{"formula": "SnCdO3", "sg": "C2/m", "xc": "DFT-PBEsol", "min. NN distance for Sn [Å]": 1.963}
{"formula": "hcp Rh", "sg": "P63/mmc", "case": "+1.6% uniaxial strain along [11-20]", "xc": "GFN1-xTB (tight binding)", "energy relative to the unstrained structure [meV/atom]": 1.763, "uniaxial stress (tension positive) [GPa]": 2.303}